Simulation summary

According to HSE06, AlGa4KP6Sn (P3m1, trigonal) has a calculated band-gap energy of 0.91 eV.